First-principles data

PBE gives CoPdNi₂ (Pmm2, #25) (+1.2% biaxial strain in the (010) plane) a density of states within about 0.2 eV of the Fermi energy of 1.415 states/eV per atom, an average vF of 2.096 10⁵ m/s, a spin polarisation in the vicinity of the Fermi level of -79.13 % and a maximum local spin moment of 1.817 μB.

PBEsol predicts that Ta₄OsFe₂Ir (R3̄m, #166) (-3.6% uniaxial strain along [0001]) has a density of states within about 0.2 eV of the Fermi energy of 0.816 states/eV per atom, a spin polarisation in the vicinity of the Fermi level of 27.74 %, a maximum local spin moment of 1.676 μB, an energy relative to the unstrained structure of 16.34 meV/atom and a uniaxial stress (tension positive) of -10.11 GPa.

PBE+D3(BJ) predicts that PtSeTe (P3m1, #156) has a density of states within about 0.2 eV of the Fermi energy of 0.331 states/eV per atom and an average vF of 5.468 10⁵ m/s.

rev-vdW-DF2 predicts that hexagonal dinickel silicide has a density of states within about 0.2 eV of the Fermi energy of 0.566 states/eV per atom.

revPBE gives CdCo₃O₄ (Pm3̄m, #221) (remark: not the ground state) a density of states within about 0.2 eV of the Fermi energy of 1.634 states/eV per atom, a spin polarisation in the vicinity of the Fermi level of -98.59 % and a maximum local spin moment of 2.641 μB.

PBE predicts that PtPd₂NiSi₄ (Pm, #6) has a density of states within about 0.2 eV of the Fermi energy of 0.302 states/eV per atom.

r2SCAN+rVV10 gives ReMoTe4 (P-6m2) a density of states within about 0.2 eV of the Fermi energy of 0.594 states/eV per atom.

LDA predicts that ThOs₂Si₂ (I4/mmm, #139) has a density of states within about 0.2 eV of the Fermi energy of 0.525 states/eV per atom.

revPBE predicts that calcite-type vanadium(III) borate (+1% biaxial strain in the (0001) plane, other dimensions held) has a density of states within about 0.2 eV of the Fermi energy of 0.430 states/eV per atom, a spin polarisation in the vicinity of the Fermi level of 100 % and a maximum local spin moment of 1.879 μB.

PBEsol predicts that BaNi₂AsBi (I4mm, #107) has a density of states within about 0.2 eV of the Fermi energy of 0.719 states/eV per atom.

r2SCAN gives Li₄Mg₂PbSn (R3̄m, #166) (-3% uniaxial strain along [0001]) a density of states within about 0.2 eV of the Fermi energy of 0.196 states/eV per atom, an energy relative to the unstrained structure of 5.884 meV/atom and a uniaxial stress (tension positive) of -3.385 GPa.

PBE predicts that CoFe₃ (P4/mmm, #123) (-1.5% biaxial strain in the (001) plane) has a density of states within about 0.2 eV of the Fermi energy of 0.653 states/eV per atom, an average vF of 3.274 10⁵ m/s, a spin polarisation in the vicinity of the Fermi level of 8.54 % and a maximum local spin moment of 2.570 μB.